r2SCAN ΔSCF on HSE06 geometries run on orthorhombic Hf0.5Zr0.5O2(100) on amorphous SiO2, Zr atom (bonded to 1 H at 2.00 Å and 6 O at 2.06 to 2.20 Å; bonded to the added H; 1.6 Å into the orthorhombic Hf0.5Zr0.5O2 from the interface) at an O vacancy with added 2 H (charge +2; at the interface) in a stack (remark: atoms' shifts narrowly missed their lab check; one small model of the interface; the alloy is an ordered stand-in) finished: Zr 3d binding energy shift with respect to the same atom without the defect = 0.76 eV
PBEsol ΔSCF on r2SCAN geometries run on baddeleyite-type HfO₂, Zr–In defect pair (ZrHf–InHf), charge -1, atom: Zr with 7 O at 2.01 to 2.28 Å, part of the defect (remark: such values missed their lab check, which had only other elements) finished: Zr 3d core-level binding energy shift relative to substitutional Zr on the Hf site in charge state 0 = -0.28 eV
PBEsol ΔSCF on r2SCAN geometries run on baddeleyite (ZrO₂), vacancy–Ga defect pair (VO–GaZr), charge -3, on the O site with 3 Zr at 2.05 to 2.16 Å, atom: Zr with 6 O at 2.08 to 2.24 Å and 1 Ga at 2.75 Å, 2.1 Å from the defect (remark: such values missed their lab check, which had only other elements) finished: change in zirconium 3d binding energy from its perfect-crystal value = -1.79 eV
PBEsol ΔSCF on r2SCAN geometries run on A-type La₂O₃, Zr–F defect pair (ZrLa–FO), charge 0, on the O site with 6 La at 2.73 Å, atom: Zr with 5 O at 2.06 to 2.25 Å, part of the defect (remark: such values missed their lab check, which had only other elements) finished: Zr 3d core-level binding energy shift relative to substitutional Zr on the La site in charge state +1 = -1.45 eV
PBEsol ΔSCF on r2SCAN geometries run on cubic Y2O3 (Ia-3), Si on Y's site next to Zr on Y's site, charge 0, on the Y site with 6 O at 2.25 to 2.33 Å, atom: Zr with 6 O at 2.04 to 2.25 Å, part of the defect (remark: such values missed their lab check, which had only other elements; less sure, as charge may have moved towards the hole) finished: Zr 3d core-level binding energy shift relative to substitutional Zr on the Y site in charge state +1 = -0.57 eV
r2SCAN ΔSCF on HSE06 geometries run on amorphous ZrO2 on amorphous SiO2, Zr atom (bonded to 1 H at 1.81 Å and 5 O at 2.06 to 2.31 Å; bonded to the added H; 1.0 Å into the amorphous ZrO2 from the interface) at interstitial H (charge -1; 0.4 Å into the amorphous SiO2 from the interface) in a stack (remark: atoms' shifts narrowly missed their lab check; one small model of the interface; includes a wider rearrangement of the stack) finished: Zr 3d chemical shift from the average binding energy in the bulk-like region of the amorphous ZrO₂ in the absence of the defect = -0.39 eV
HSE06 ΔSCF on r2SCAN geometries run on alpha-quartz SiO₂ (No. 154), Zr–Mg defect pair (ZrSi–MgSi), charge -2, atom: Zr with 4 O at 1.84 to 2.00 Å, part of the defect (remark: such values missed their lab check, which had only other elements) finished: Zr 3d core-level binding energy shift relative to substitutional Zr on the Si site in charge state 0 = -2.59 eV